Computed values

At the DFT (PBEsol) level, NiCr2S4 (C2/m) shows a N(E) within ~0.2 eV of E_F of 0.510 states/eV per atom, a spin polarisation of the electronic states near the Fermi level of 45.13 % and a largest local magnetic moment (spin contribution) of 2.239 μ_B. Experiment gives NiCr2S4 (C2/m) an ordered moment of 2 μB (monoclinic, for Cr, neutron diffraction).

At the r2SCAN meta-GGA level, the Co5Pd2 (001) surface (#12) (15.1 Å thick film) shows a N(E) within ~0.2 eV of E_F of 0.829 states/eV per atom, a spin polarisation of the electronic states near the Fermi level of -68.38 % and a largest local magnetic moment (spin contribution) of 2.111 μ_B.

According to HSE03, the AuCu2NiSn2 (100) surface (#12) (6.5 Å thick film) (remark: doubtful) has a N(E) within ~0.2 eV of E_F of 0.496 states/eV per atom.

According to vdW-DF3-opt1, the Ta2Mo (10-10) surface (#164) (11.9 Å thick film) has a N(E) within ~0.2 eV of E_F of 0.924 states/eV per atom.

At the DFT (PBEsol) level, the FeCo3 (11-20) surface (#166) (6.2 Å thick film) shows a N(E) within ~0.2 eV of E_F of 1.202 states/eV per atom, a spin polarisation of the electronic states near the Fermi level of -70.45 % and a largest local magnetic moment (spin contribution) of 2.944 μ_B.

At the HSEsol level, the SrCuNiP2 (100) surface (#119) (12.0 Å thick film) shows a N(E) within ~0.2 eV of E_F of 0.278 states/eV per atom.

At the r2SCAN meta-GGA level, the Mn2Zr2CGe2 (100) surface (#139) (9.5 Å thick film) shows a N(E) within ~0.2 eV of E_F of 0.504 states/eV per atom, a spin polarisation of the electronic states near the Fermi level of -14.08 % and a largest local magnetic moment (spin contribution) of 3.733 μ_B.

At the SG4 level, Zr3Zn4In2 (#12) shows a N(E) within ~0.2 eV of E_F of 0.453 states/eV per atom.

According to DFT (PBEsol), the Sr3InAlSi2 (010) surface (#44) (4.8 Å thick film) has a N(E) within ~0.2 eV of E_F of 0.974 states/eV per atom.

At the DFT (PBEsol) level, SrMg2Pt (#63) shows a N(E) within ~0.2 eV of E_F of 0.541 states/eV per atom, an arithmetic mean of the Voigt and Reuss shear moduli of 24.05 GPa, a VRH-averaged elastic modulus E of 61.20 GPa, a ν_H of 0.272, a longitudinal sound velocity v_l (polycrystalline) of 3.675 km/s and a polycrystalline shear wave velocity of 2.056 km/s.

According to r2SCAN meta-GGA, ScMnRh2 (#225) has a N(E) within ~0.2 eV of E_F of 0.451 states/eV per atom, an average band velocity magnitude at E_F of 3.920 10⁵ m/s, a spin polarisation of the electronic states near the Fermi level of 30.77 %, an arithmetic mean of the Voigt and Reuss shear moduli of 70.34 GPa, a VRH-averaged elastic modulus E of 183.8 GPa and an elastic modulus C11 of 246.0 GPa.

At the SCAN+rVV10 level, the Mg2RhSi (10-10) surface (#194) (10.8 Å thick film) (remark: doubtful) shows a N(E) within ~0.2 eV of E_F of 0.380 states/eV per atom.

At the BLYP level, CaZnAl (#44) shows a N(E) within ~0.2 eV of E_F of 0.413 states/eV per atom.

At the r2SCAN meta-GGA level, a (001) slab of ZrAg4 (~14 Å thick ({110} of the parent cubic lattice), outermost Ag replaced by Cd) shows a N(E) within ~0.2 eV of E_F of 0.600 states/eV per atom.

According to r2SCAN meta-GGA, the FeCo2Ni4 (11-20) surface (#160) (4.9 Å thick film) has a N(E) within ~0.2 eV of E_F of 0.932 states/eV per atom, a spin polarisation of the electronic states near the Fermi level of -63.40 % and a largest local magnetic moment (spin contribution) of 3.277 μ_B.

According to DFT (PBEsol), the Hf3Au5 (110) surface (#123) (4.9 Å thick film) has a N(E) within ~0.2 eV of E_F of 0.784 states/eV per atom.

At the r2SCAN meta-GGA level, the TaNi6Cu5 (001) surface (#10) (18.4 Å thick film) shows a N(E) within ~0.2 eV of E_F of 0.554 states/eV per atom.

According to DFT-LDA, the (10-10) surface of TiTaC2 (P-3m1) (8.9 Å film) has a N(E) within ~0.2 eV of E_F of 0.333 states/eV per atom.

At the r2SCAN+D3(BJ)-ATM level, the Pt4Ag (10-11) surface (#166) (4.8 Å thick film) shows a N(E) within ~0.2 eV of E_F of 1.261 states/eV per atom.

At the mBEEF level, the HfTiMoPd (110) surface (#99) (9.1 Å thick film) shows a N(E) within ~0.2 eV of E_F of 0.887 states/eV per atom.

According to r2SCAN+D3(BJ), Ti3Sn (#139) has a N(E) within ~0.2 eV of E_F of 1.017 states/eV per atom and an average band velocity magnitude at E_F of 2.462 10⁵ m/s.

At the DFT (PBEsol) level, the V5Mo4 (110) surface (#139) (12.9 Å thick film) shows a N(E) within ~0.2 eV of E_F of 0.935 states/eV per atom.

At the HSE12s level, the PdCo3SiGe3 (010) surface (#8) (5.4 Å thick film) shows a N(E) within ~0.2 eV of E_F of 0.277 states/eV per atom.

According to r2SCAN+D3(BJ)-ATM, Ag5Al3 (#160) has a N(E) within ~0.2 eV of E_F of 0.264 states/eV per atom.

According to PBEsol+SOC, MnZrS3 (#11) has a N(E) within ~0.2 eV of E_F of 0.281 states/eV per atom, a largest local magnetic moment (spin contribution) of 4.046 μ_B and a largest absolute orbital contribution to an atom's magnetic moment of 0.004 μ_B.

At the HSE06 hybrid DFT level, Ti3MoC4 (#12) shows a N(E) within ~0.2 eV of E_F of 0.253 states/eV per atom.

At the DFT (PBEsol) level, the CoAuIn (11-20) surface (#156) (4.4 Å thick film) shows a N(E) within ~0.2 eV of E_F of 0.971 states/eV per atom, a spin polarisation of the electronic states near the Fermi level of -63.11 % and a largest local magnetic moment (spin contribution) of 1.681 μ_B.

According to TM, Ta4Mo (R-3m) has a N(E) within ~0.2 eV of E_F of 1.087 states/eV per atom.

At the r2SCAN meta-GGA level, the RhCo4 (101) surface (#139) (10.1 Å thick film) shows a N(E) within ~0.2 eV of E_F of 0.881 states/eV per atom, a spin polarisation of the electronic states near the Fermi level of -64.43 % and a largest local magnetic moment (spin contribution) of 2.111 μ_B.

At the r2SCAN meta-GGA level, a (11-20) slab of SrCaRhGa (thickness: approx. 11 Å, indexing: ordered cell) shows a N(E) within ~0.2 eV of E_F of 0.640 states/eV per atom.

According to HISS+SOC, the (11-20) surface of GaAl5 (P-6m2) (8.5 Å film) (remark: doubtful) has a N(E) within ~0.2 eV of E_F of 0.281 states/eV per atom.

At the HISS+SOC level, the Au2SnSb (11-20) surface (#160) (10.3 Å thick film) (remark: doubtful) shows a N(E) within ~0.2 eV of E_F of 0.277 states/eV per atom.